We ran a learned potential, on a structure that the potential relaxed and DFT didn't on Na7GdBe8BAs7O32 (C2) and found that its mean atomic volume of the structure optimised with a machine-learned potential and not with DFT is 11.71 Å³ per atom, its MLIP formation energy (MLIP-relaxed structure, no DFT relaxation) is -2.316 eV/atom and its machine-learned force field energy above the hull of competing phases (MLFF-optimised geometry, not optimised by DFT) is 50 meV per atom.
We ran r²SCAN on Zr4Pt13Au3 (C2/m) and found that its magnetic moment is 0.0 μB per atom.
When Hg12S14Sr3Te (#5) is calculated with HSE, the theoretical band-gap energy is 2.1 eV.
We ran r²SCAN on the (10-11) surface plane of Li6CuAl2 intermetallic (#166) and found that its E_surf is 0.8 J/m².
When Ca5Cd3O8 (calcium cadmium oxide) (#166) is calculated with r2SCAN+rVV10, the E_f is -2.6 eV/atom.
We ran r²SCAN on the BaC2N4Zn(102) surface (#122) and found that its ionization potential (IP) is 5.1 eV.
When ScWN3 (I4/m) is calculated with r²SCAN, the theoretical band-gap energy is 1.6 eV.
When the Cd4F7NO3(001) surface (#12) is calculated with HSE06, as a correction to r2SCAN+rVV10, the HSE06-calculated ionization energy (IE) is 9.28 eV and the depth of the HSE06 conduction band edge below the vacuum level at the most stable surface is 6.22 eV.
We ran r²SCAN on Zn3(BO3)2 (R3c) and found that its E_f is -2.1 eV/atom.
We ran r²SCAN on copper niobate (CuNb2O6) (#71) and found that its E_f is -2.4 eV/atom.
We ran HSE on aluminum titanate (Al2TiO5) (#15) and found that its theoretical band-gap energy is 4.2 eV.
When Pb3HgRu4O14 (Pmna) is calculated with r²SCAN, the bulk modulus B is 147 GPa.
We ran HSE on tantala (Ta2O5) (#62) and found that its theoretical band-gap energy is 4.6 eV. When Ta2O5 (phase not stated) is measured, the band gap is 3.9 eV.
When ZnTa3Te6 (P6322) is calculated with r²SCAN, the ρ is 8.87 g/cc, the decomposition energy (negative if stable) is 130 meV per atom, the E_coh per atom is 4.22 eV/atom and the total density of states (TDOS) at E_F is 0.36 per eV per atom.
We ran HSE06, as a correction to r2SCAN on the BaLa6O20P4(-211) surface (#2) (against: InP) and found that its HSE06-calculated ionization energy (IE) is 7.43 eV and its electron affinity (EA) from the HSE06 hybrid functional is 0.77 eV.
We ran r2SCAN+rVV10 on AlGeLiTe4 (#82) and found that its E_f is -0.5 eV/atom.